{"compound": "C2Ge5Sn", "space_group": "Pmm2, orthorhombic", "method": "DFT-r2SCAN", "average volume per atom [Å3/atom]": 18.2}